When hcp Al (initially HCP) is calculated with LDA (VWN), the average DOS within approximately ±0.2 eV of the Fermi level is 0.433 states/eV per atom.
When MoSnS₄ (Cmmm) (external pressure of 2 GPa) is calculated with LAK, the average DOS within approximately ±0.2 eV of the Fermi level is 0.418 states/eV per atom.